Task: estimate the PET-OMAD-S (machine-learned potential) result for Ag2GaBS4 (space group I-4).
Answer: volume 18.3 Å³ per atom

Task: estimate the HSE06 result for the Ba-Au-In-Ga compound BaAuInGa2 (space group Imm2).
Answer: density of states within about 0.2 eV of the Fermi level 0.353 states/eV per atom